Calculated properties

DFT-r2SCAN run on orthorhombic SrNiC2 in #38 finished: energy of the nonpolar reference structure relative to the polar phase = 816 meV per atom
DFT-r2SCAN run on rhombohedral KBrO3 in #160 finished: energy of the nonpolar reference structure relative to the polar phase = 536 meV per atom